Simulation summary

r²SCAN predicts that Ta17SbN30 (Amm2) has a shear modulus of 106 GPa and a Young's modulus of 279 GPa.

HSE06 gives Y23Al8RhO48 (P1) a theoretical band gap of 3.74 eV.

r2SCAN+rVV10 predicts that La3BiO2S4 (P21/m, #11) has an E_f of -2.44 eV/atom.

r2SCAN+rVV10 gives ZnBe3Se4 (C2, #5) an atomic volume of 18.3 Å³ per atom.

r²SCAN gives Ba3Sr3In2Ir2O12 (R32) a magnetic moment per atom of 0.00 Bohr magnetons per atom.

r2SCAN with independent particles and HSE06's gap, at 589 nm predicts that Mg3Hg2Be5F20 (I41/a, #88) (gap: HSE06, wavelength: 589, thickness: 500) has a real part of the refractive index at 589 nm (provided the direct gap exceeds the photon energy) of 1.51 and a birefringence at 589 nm (if below the direct band gap) of 0.005.

HSE06 predicts that CuIn5Al4F30 (P-1, #2) has a theoretical band gap of 4.16 eV.

r²SCAN predicts that CsAgTe (Pmma) has an E_f of -0.76 eV/atom.